## Mo-Al compound Mo5Al (C2/m)
revTPSS results
density of states within about 0.4 eV of the Fermi level: 0.623 states/eV per atom